Crystal  Space group  System  Theory  Remark  Electron affinity (EA) [eV]
monoclinic MgCdS₂ (magnesium cadmium sulfide)  Cm, monoclinic  (010)-oriented surface, 8.1 Å thick film  TASK  -  2.5
trigonal MgBe₂P₂ (magnesium beryllium phosphide)  P-3m1, trigonal  (11-20)-oriented surface, 5.4 Å thick film  PBEsol  -  4.6
(001)-oriented clinopyroxene CaFeGe₂O₆ surface  -  10.4 Å thick film  BLYP  -  2.9
MoZnO4  -  B atom occupying a Zn lattice site in a sheet, 1 in 6  PBEsol  doubtful: the cell isn't fully relaxed  4.9
K4ZnSb2  R-3m  (10-10) surface, 8.6 Å film  r2SCAN+D3(BJ)  -  1.6
trigonal Al₂Br₃P₃Si₂  P31m, trigonal  two-dimensional crystal, 4-layer slab  mTASK  doubtful  4.1
(110)-oriented monoclinic Ge₃Ni₂O₈ surface  C2/m, monoclinic  9.8 Å thick film  vdW-DF2  -  5.8
Pb2CdSeTe2  C2/m  (110) surface, 8.3 Å film  r2SCAN  -  3.4
(100)-oriented tetragonal FMnO₃Sr₂ surface  P4/nmm, tetragonal  7.6 Å thick film  r2SCAN  not the ground state  3.3
orthorhombic KLiCu₂Cl₄ (potassium lithium copper chloride)  I222, orthorhombic  (001)-oriented surface, 12.0 Å thick film  PBEsol  -  3.0
(11-20)-oriented rhombohedral Mg₂Se₂Te₃Zn₃ surface  R3m, rhombohedral  6.4 Å thick film  LDA  -  3.6
(110)-oriented tetragonal BeGeSb₂ surface  I-42d, tetragonal  4.1 Å thick film  HISS  -  4.4
(100)-oriented tetragonal Ba₂Ge₂OY₂ surface  I4/mmm, tetragonal  4.6 Å thick film  r2SCAN  -  1.9
Pb4O2SBr2  C2/m  sheet, 2 layers  HSE06  -  3.4
(010)-oriented monoclinic ClO₂SbSr surface  P2₁/m, monoclinic  8.3 Å thick film  r2SCAN+rVV10  -  2.1
GaAl2Sb3  Cc  (010) surface, 19.5 Å film  HSE06  -  3.9
orthorhombic InAl₂As₃ (indium aluminum arsenide)  Pmn2₁, orthorhombic  (100)-oriented surface, 4.1 Å thick film  HSE06  -  3.5
GaInSTe  -  two-dimensional crystal  r2SCAN+rVV10  doubtful  4.8
BiGeSbTe₄  -  two-dimensional crystal  r2SCAN  -  4.2
trigonal O₈P₂W  P-3m1, trigonal  two-dimensional crystal, 1 layer thick  r2SCAN+rVV10  -  8.1
(110)-oriented orthorhombic Cu₂GeTe₄Tl₂ surface  Fmm2, orthorhombic  8.3 Å thick film  PBEsol  -  4.1
monoclinic SrTcO₃ (strontium technetium oxide)  C2/m, monoclinic  (100)-oriented surface, 18.2 Å thick film  HLE17  -  4.5
monoclinic Ta₂VO₆ (tantalum vanadium oxide)  C2/m, monoclinic  (010)-oriented surface, 7.4 Å thick film  LDA  -  3.3
monoclinic LuNbO₄ (lutetium niobium oxide)  C2/m, monoclinic  (001)-oriented surface, 13.5 Å thick film  N12  -  4.0